{"compound": "MnHfF6", "space_group": "R-3", "method": "DFT-PBEsol", "cell volume per atom [A^3/atom]": 17}
{"compound": "ZrPd2Ga", "space_group": "Fm-3m", "method": "PBEsol+DMFT", "largest local d moment surviving at long times in the paramagnet [Bohr magnetons]": 0.000, "max. d-shell μ_inst [Bohr magnetons]": 0.789, "effective mass enhancement": 1.018}
{"compound": "Mg2LaSi2", "space_group": "P4/mmm, tetragonal", "method": "TASK", "electronic density of states near the Fermi level (within about 0.2 eV) [states/eV per atom]": 0.293}
{"compound": "In3Ga4Sb3As4", "space_group": "R3m", "system": "at 4.5 GPa", "method": "DFT (r2SCAN)", "lattice constant a [Å]": 4.183, "cell length c [Å]": 72.13, "mass density [g/cm^3]": 5.871, "mean nearest-neighbour (NN) spacing [Å]": 2.515, "distance from indium to the closest atom in its first coordination shell [Å]": 2.572, "longest center-to-vertex distance in the In coordination polyhedron [Å]": 2.771}
{"compound": "cubic yttrium oxide", "space_group": "Ia-3, cubic", "method": "HSE06@PBE", "theoretical smallest direct gap [eV]": 5.732, "observed": "band gap 5.7 eV"}
{"compound": "Ir2CuAl", "space_group": "P4/mmm, tetragonal", "method": "mBEEF", "cell volume per atom [A^3/atom]": 13}
{"compound": "CsInI3", "space_group": "R-3, rhombohedral", "system": "(0001)-plane biaxial strain: +1.5%", "method": "MS0", "E_strained − E_unstrained [meV per atom]": 1.460, "mean in-plane stress σ_∥ (positive = tensile) [GPa]": 0.333}
{"compound": "alpha-V2O5", "space_group": "Pmmn", "method": "rVV10", "theoretical electronic band gap [eV]": 1.7, "observed": "band gap 2.2 eV (indirect)"}
{"compound": "Mn2CoInN", "space_group": "P4/mmm, tetragonal", "system": "(001)-plane biaxial strain: +1%", "method": "hybrid DFT (HSE06)", "magnetic moment per atom [μB/atom]": 1.5}
{"compound": "C12H12N2Te2", "space_group": "P-1", "system": "at 3 GPa", "method": "HSE06+D3", "longest center-to-vertex distance in the Te coordination polyhedron [Å]": 2.101, "dilatation ΔV/V [%]": -16.28}
{"compound": "ordered Cs2CaCl2I0.5Br1.5", "space_group": "Amm2, orthorhombic", "system": "+1% strain applied along the [010] axis", "method": "DFT-PBEsol", "cell volume per atom [A^3/atom]": 37}
{"compound": "ordered AgCl0.5I0.5", "space_group": "P3m1, trigonal", "method": "GFN1-xTB (tight binding)", "B_0 [GPa]": 39}
{"compound": "Sr2CoPd3Ge4", "space_group": "P-4m2, tetragonal", "method": "DFT (r2SCAN)", "cell volume per atom [A^3/atom]": 19}
{"compound": "Sr2Bi2O7", "space_group": "C2/m", "method": "hybrid DFT (HSE06)", "effective mass of electrons [m₀]": 0.51}
{"compound": "TiWMoCo", "space_group": "Imm2, orthorhombic", "system": "under uniaxial strain of +1% in the [010] direction, other dimensions fixed", "method": "hybrid DFT (HSE06)", "electronic density of states near the Fermi level (within about 0.2 eV) [states/eV per atom]": 0.567, "degree of spin polarisation around E_F [%]": 30.17, "maximum spin magnetic moment on a single atom [Bohr magnetons]": 1.943, "E_strained − E_unstrained [meV per atom]": 1.624, "uniaxial stress (+ tensile, − compressive) [GPa]": 3.626}
{"compound": "V2GaC MAX phase", "system": "(0001)-plane biaxial strain: -1%", "method": "DFT-PBEsol", "electronic density of states near the Fermi level (within about 0.2 eV) [states/eV per atom]": 0.559, "E_strained − E_unstrained [meV per atom]": 2.498, "mean in-plane stress σ_∥ (positive = tensile) [GPa]": -3.514}
{"compound": "Nb3Ag", "space_group": "P4/nmm, tetragonal", "method": "DFT-PBEsol", "wavenumber of the lowest-lying optical phonon at the Brillouin zone centre (negative if imaginary) [1/cm]": 47.50}
{"compound": "Sn2Ge5Te7", "space_group": "R-3m, rhombohedral", "system": "+2% strain applied along the [0001] axis", "method": "PET-OMAD-S (machine-learned potential)", "cell volume per atom [A^3/atom]": 27}
{"compound": "tin monoxide", "space_group": "Cmce, orthorhombic", "method": "HSE06+D3", "effective mass of electrons [m₀]": 0.31}
{"compound": "C8H7NO2", "space_group": "P21", "method": "DFT (r2SCAN)", "theoretical smallest direct gap [eV]": 2.760}
{"compound": "Hf3GaC2", "space_group": "P63/mmc, hexagonal", "method": "BEEF-vdW", "heat of formation [eV/atom]": -0.9}
{"compound": "TlAuSe", "space_group": "Cmcm, orthorhombic", "method": "DFT (LDA)", "remark": "doubtful: the gap is so narrow that the bands may be inverted", "directional harmonic mean hole mass ⟨1/m_h*⟩⁻¹ [m₀]": 0.552}
{"compound": "ordered WS0.5Se1.5", "space_group": "Cm, monoclinic", "method": "DFT (LDA)", "remark": "doubtful: it includes the strain energy of another functional's geometry", "E − E(Imm2 ordering) [meV per atom]": -0.643}
{"compound": "SiBi4Se7", "space_group": "P-3m1, trigonal", "system": "(0001)-plane biaxial strain: -1.5%", "method": "r2SCAN+rVV10", "E_strained − E_unstrained [meV per atom]": 3.721, "mean in-plane stress σ_∥ (positive = tensile) [GPa]": -1.455}
{"compound": "MgZrTe2", "space_group": "P63/mmc, hexagonal", "system": "under 2 GPa", "method": "hybrid DFT (HSE06)", "cell volume per atom [A^3/atom]": 24}
{"compound": "GaAl2Sb3", "space_group": "P3m1", "system": "P3m1 order with 33% unlike pairs", "method": "DFT (r2SCAN)", "E − E(P63mc ordering) [meV per atom]": -0.074}
{"compound": "inverse Heusler Mn2CoSi", "space_group": "F-43m", "method": "DFT-PBEsol", "heat of formation [eV/atom]": -0.4}
{"compound": "MgSc2Fe", "space_group": "P4/mmm, tetragonal", "system": "(001)-plane biaxial strain: -1%", "method": "hybrid DFT (HSE06)", "remark": "without LO-TO splitting", "highest phonon wavenumber at q = 0 (without LO–TO splitting) [1/cm]": 294}
{"compound": "VTiSi4", "space_group": "F222", "method": "MACE-MPA-0 (machine-learned potential)", "cell volume per atom [A^3/atom]": 13}
{"compound": "CuGaSiSe4", "space_group": "Aem2, orthorhombic", "method": "DFT (r2SCAN)", "theoretical electronic band gap [eV]": 0.7}
{"compound": "Hf4GaSe8", "space_group": "F-43m, cubic", "system": "in the Hf4GaS8 lattice", "method": "TPSS", "electronic density of states near the Fermi level (within about 0.4 eV) [states/eV per atom]": 0.359}
{"compound": "ordered TaW0.8Mo0.2", "space_group": "P4/mmm, tetragonal", "system": "+3% strain applied along the [110] axis", "method": "PET-MAD-S 1.6 (machine-learned potential)", "cell volume per atom [A^3/atom]": 17}